Relaxed structures from a DFT study of SiH3Br adsorbed on Sc/Si-terminated ScSi(010) (axes c < a < b)

They can include metastable forms and reference structures, such as a clean host or a free molecule. Learned potentials proposed many of the starting structures, and made any amorphous part.

A slab (BrH3Sc32Si33), relaxed in rev-vdW-DF2 with the first 32 atoms held:
69
Lattice="10.8048 0 0 -0.896 10.7675 0 0 0 25" pbc="T T F"
Sc 0.619 0.673 6
Sc 6.022 0.673 6
Sc 3.096 3.365 6
Sc 8.499 3.365 6
Sc 0.171 6.057 6
Sc 5.574 6.057 6
Sc 2.648 8.749 6
Sc 8.051 8.749 6
Si 3.321 0.673 6.562
Si 8.723 0.673 6.562
Si 0.395 3.365 6.562
Si 5.798 3.365 6.562
Si 2.873 6.057 6.562
Si 8.275 6.057 6.562
Si -0.053 8.749 6.562
Si 5.35 8.749 6.562
Si 4.559 2.019 8.182
Si 9.961 2.019 8.182
Si 1.634 4.711 8.182
Si 7.036 4.711 8.182
Si 4.111 7.403 8.182
Si 9.514 7.403 8.182
Si 1.186 10.095 8.182
Si 6.588 10.095 8.182
Sc 1.858 2.019 8.744
Sc 7.26 2.019 8.744
Sc 4.335 4.711 8.744
Sc 9.738 4.711 8.744
Sc 1.41 7.403 8.744
Sc 6.812 7.403 8.744
Sc 3.887 10.095 8.744
Sc 9.289 10.095 8.744
Sc 4.546 2.038 10.91
Sc 1.643 4.698 10.945
Sc 9.5 7.411 10.945
Sc 6.608 10.083 10.91
Sc 9.99 2.013 10.95
Sc 7.028 4.739 10.95
Sc 4.115 7.376 10.951
Sc 1.159 10.096 10.951
Si 7.307 2.07 11.426
Si 3.844 10.048 11.438
Si 1.866 2.003 11.541
Si 4.348 4.708 11.536
Si 9.738 4.711 11.491
Si 1.41 7.403 11.498
Si 6.796 7.41 11.541
Si 9.286 10.107 11.536
Si 6.032 0.684 12.783
Si 3.087 3.374 13.146
Si 8.505 3.371 13.138
Si 2.634 8.732 13.149
Si 8.06 8.74 13.146
Si 0.613 0.672 13.226
Si 0.17 6.056 13.16
Si 5.573 6.051 13.226
Sc 0.387 3.374 13.602
Sc 8.284 6.049 13.602
Sc 2.863 6.059 13.603
Sc -0.05 8.739 13.603
Sc 8.563 0.649 13.713
Sc 3.495 0.69 13.722
Sc 5.787 3.204 13.713
Sc 5.353 8.923 13.721
H 4.68 1.773 15.034
H 6.332 10.195 15.034
H 6.913 1.643 15.243
Si 5.833 0.469 15.295
Br 5.762 0.39 17.649

A slab (BrH3Sc32Si33), relaxed in rev-vdW-DF2 with the first 32 atoms held:
69
Lattice="10.8048 0 0 -0.896 10.7675 0 0 0 25" pbc="T T F"
Sc 0.619 0.673 6
Sc 6.022 0.673 6
Sc 3.096 3.365 6
Sc 8.499 3.365 6
Sc 0.171 6.057 6
Sc 5.574 6.057 6
Sc 2.648 8.749 6
Sc 8.051 8.749 6
Si 3.321 0.673 6.562
Si 8.723 0.673 6.562
Si 0.395 3.365 6.562
Si 5.798 3.365 6.562
Si 2.873 6.057 6.562
Si 8.275 6.057 6.562
Si -0.053 8.749 6.562
Si 5.35 8.749 6.562
Si 4.559 2.019 8.182
Si 9.961 2.019 8.182
Si 1.634 4.711 8.182
Si 7.036 4.711 8.182
Si 4.111 7.403 8.182
Si 9.514 7.403 8.182
Si 1.186 10.095 8.182
Si 6.588 10.095 8.182
Sc 1.858 2.019 8.744
Sc 7.26 2.019 8.744
Sc 4.335 4.711 8.744
Sc 9.738 4.711 8.744
Sc 1.41 7.403 8.744
Sc 6.812 7.403 8.744
Sc 3.887 10.095 8.744
Sc 9.289 10.095 8.744
Sc 4.586 2.012 10.935
Sc 9.967 2.027 10.932
Sc 1.628 4.739 10.937
Sc 9.511 7.402 10.934
Sc 1.192 10.102 10.932
Sc 6.588 10.094 10.933
Sc 7.038 4.69 10.96
Sc 4.091 7.4 10.965
Si 1.874 2.037 11.449
Si 7.288 2 11.529
Si 4.311 4.678 11.457
Si 9.742 4.713 11.519
Si 1.389 7.429 11.531
Si 6.805 7.396 11.452
Si 3.887 10.099 11.518
Si 9.295 10.101 11.515
Si 8.02 8.716 13.043
Si 0.671 0.732 13.055
Si 3.101 3.37 13.143
Si 5.543 6.025 13.115
Si 6.054 0.675 13.174
Si 8.515 3.333 13.185
Si 0.167 6.091 13.178
Si 2.615 8.763 13.186
Sc 3.325 0.695 13.579
Sc 0.416 3.372 13.579
Sc 5.799 3.37 13.587
Sc 2.877 6.059 13.594
Sc 8.268 6.069 13.62
Sc 5.361 8.749 13.613
Sc 8.819 0.578 13.749
Sc -0.154 8.84 13.748
Si 6.161 6.751 15.292
H 7.675 6.472 15.626
H 5.871 8.264 15.632
Br 9.313 10.103 15.904
H 5.488 6.039 16.428

A slab (BrH3Sc32Si33), relaxed in rev-vdW-DF2 with the first 32 atoms held:
69
Lattice="10.8048 0 0 -0.896 10.7675 0 0 0 25" pbc="T T F"
Sc 0.619 0.673 6
Sc 6.022 0.673 6
Sc 3.096 3.365 6
Sc 8.499 3.365 6
Sc 0.171 6.057 6
Sc 5.574 6.057 6
Sc 2.648 8.749 6
Sc 8.051 8.749 6
Si 3.321 0.673 6.562
Si 8.723 0.673 6.562
Si 0.395 3.365 6.562
Si 5.798 3.365 6.562
Si 2.873 6.057 6.562
Si 8.275 6.057 6.562
Si -0.053 8.749 6.562
Si 5.35 8.749 6.562
Si 4.559 2.019 8.182
Si 9.961 2.019 8.182
Si 1.634 4.711 8.182
Si 7.036 4.711 8.182
Si 4.111 7.403 8.182
Si 9.514 7.403 8.182
Si 1.186 10.095 8.182
Si 6.588 10.095 8.182
Sc 1.858 2.019 8.744
Sc 7.26 2.019 8.744
Sc 4.335 4.711 8.744
Sc 9.738 4.711 8.744
Sc 1.41 7.403 8.744
Sc 6.812 7.403 8.744
Sc 3.887 10.095 8.744
Sc 9.289 10.095 8.744
Sc 4.567 2.012 10.941
Sc 9.972 2.027 10.948
Sc 1.625 4.721 10.933
Sc 4.103 7.393 10.946
Sc 9.502 7.412 10.925
Sc 6.603 10.083 10.922
Sc 7.025 4.698 10.952
Sc 1.199 10.108 10.95
Si 1.86 2.017 11.495
Si 7.272 2.016 11.496
Si 4.336 4.71 11.492
Si 9.722 4.715 11.506
Si 1.403 7.418 11.502
Si 6.801 7.384 11.509
Si 3.891 10.081 11.496
Si 9.306 10.104 11.507
Si 3.078 3.385 13.034
Si 6.075 0.623 13.066
Si 0.133 6.093 13.102
Si 0.654 0.69 13.176
Si 8.479 3.361 13.172
Si 5.549 6.02 13.178
Si 8.055 8.744 13.155
Si 2.651 8.764 13.168
Sc 8.742 0.666 13.589
Sc 8.259 6.056 13.601
Sc 5.357 8.73 13.589
Sc -0.051 8.758 13.597
Sc 3.416 0.757 13.735
Sc 5.72 3.263 13.736
Sc 0.424 3.423 13.669
Sc 2.798 6.014 13.678
H 2.398 5.91 15.721
Br 4.583 2.003 15.91
Si 1.325 4.791 15.976
H 0.318 5.684 16.67
H 2.055 4.119 17.112

A slab (BrH3Sc32Si33), relaxed in rev-vdW-DF2 with the first 32 atoms held:
69
Lattice="10.8048 0 0 -0.896 10.7675 0 0 0 25" pbc="T T F"
Sc 0.619 0.673 6
Sc 6.022 0.673 6
Sc 3.096 3.365 6
Sc 8.499 3.365 6
Sc 0.171 6.057 6
Sc 5.574 6.057 6
Sc 2.648 8.749 6
Sc 8.051 8.749 6
Si 3.321 0.673 6.562
Si 8.723 0.673 6.562
Si 0.395 3.365 6.562
Si 5.798 3.365 6.562
Si 2.873 6.057 6.562
Si 8.275 6.057 6.562
Si -0.053 8.749 6.562
Si 5.35 8.749 6.562
Si 4.559 2.019 8.182
Si 9.961 2.019 8.182
Si 1.634 4.711 8.182
Si 7.036 4.711 8.182
Si 4.111 7.403 8.182
Si 9.514 7.403 8.182
Si 1.186 10.095 8.182
Si 6.588 10.095 8.182
Sc 1.858 2.019 8.744
Sc 7.26 2.019 8.744
Sc 4.335 4.711 8.744
Sc 9.738 4.711 8.744
Sc 1.41 7.403 8.744
Sc 6.812 7.403 8.744
Sc 3.887 10.095 8.744
Sc 9.289 10.095 8.744
Sc 4.547 2.012 10.93
Sc 9.961 2.014 10.937
Sc 1.632 4.699 10.946
Sc 7.023 4.729 10.924
Sc 4.121 7.395 10.939
Sc 9.513 7.414 10.946
Sc 1.19 10.086 10.931
Sc 6.604 10.098 10.957
Si 1.858 2.014 11.501
Si 7.248 2.016 11.482
Si 4.328 4.705 11.508
Si 9.745 4.732 11.469
Si 1.412 7.39 11.499
Si 6.824 7.412 11.537
Si 3.901 10.09 11.489
Si 9.286 10.094 11.521
Si 8.469 3.419 12.977
Si 0.657 0.639 13.104
Si 6.032 0.655 13.136
Si 0.169 6.037 13.149
Si 3.077 3.355 13.167
Si 5.562 6.059 13.153
Si 2.662 8.739 13.155
Si 8.057 8.786 13.207
Sc 3.339 0.662 13.581
Sc 5.814 3.348 13.638
Sc 2.863 6.05 13.591
Sc -0.03 8.733 13.587
Sc 5.35 8.756 13.609
Sc 0.292 3.279 13.672
Sc 8.273 6.02 13.716
Sc 8.792 0.919 13.818
H 9.955 2.169 14.935
H 6.013 2.925 15.639
Si 7.502 2.389 15.804
Br 8.26 4.782 16.213
H 7.275 2.202 17.296

A slab (BrH3Sc32Si33), relaxed in rev-vdW-DF2 with the first 32 atoms held:
69
Lattice="10.8048 0 0 -0.896 10.7675 0 0 0 25" pbc="T T F"
Sc 0.619 0.673 6
Sc 6.022 0.673 6
Sc 3.096 3.365 6
Sc 8.499 3.365 6
Sc 0.171 6.057 6
Sc 5.574 6.057 6
Sc 2.648 8.749 6
Sc 8.051 8.749 6
Si 3.321 0.673 6.562
Si 8.723 0.673 6.562
Si 0.395 3.365 6.562
Si 5.798 3.365 6.562
Si 2.873 6.057 6.562
Si 8.275 6.057 6.562
Si -0.053 8.749 6.562
Si 5.35 8.749 6.562
Si 4.559 2.019 8.182
Si 9.961 2.019 8.182
Si 1.634 4.711 8.182
Si 7.036 4.711 8.182
Si 4.111 7.403 8.182
Si 9.514 7.403 8.182
Si 1.186 10.095 8.182
Si 6.588 10.095 8.182
Sc 1.858 2.019 8.744
Sc 7.26 2.019 8.744
Sc 4.335 4.711 8.744
Sc 9.738 4.711 8.744
Sc 1.41 7.403 8.744
Sc 6.812 7.403 8.744
Sc 3.887 10.095 8.744
Sc 9.289 10.095 8.744
Sc 4.568 2.027 10.923
Sc 9.982 2.023 10.943
Sc 1.638 4.704 10.938
Sc 7.033 4.727 10.938
Sc 4.095 7.382 10.935
Sc 9.499 7.415 10.941
Sc 6.6 10.098 10.924
Sc 1.173 10.093 10.953
Si 1.873 2.011 11.529
Si 7.287 2.042 11.46
Si 4.342 4.707 11.509
Si 9.735 4.717 11.489
Si 1.4 7.403 11.486
Si 6.799 7.411 11.517
Si 3.877 10.082 11.48
Si 9.285 10.11 11.533
Si 6.07 0.679 12.979
Si 3.096 3.377 13.146
Si 8.498 3.377 13.131
Si 0.631 0.68 13.201
Si 5.571 6.042 13.171
Si 0.165 6.063 13.153
Si 2.606 8.722 13.153
Si 8.04 8.758 13.163
Sc 5.79 3.296 13.64
Sc 0.389 3.383 13.586
Sc 2.866 6.063 13.585
Sc 8.276 6.056 13.588
Sc -0.06 8.745 13.6
Sc 5.301 8.791 13.648
Sc 3.46 0.684 13.695
Sc 8.674 0.701 13.71
H 4.529 1.315 15.299
H 5.203 9.11 15.614
Si 4.325 10.514 15.568
Br 7.352 0.929 16.204
H 3.884 10.347 17.001
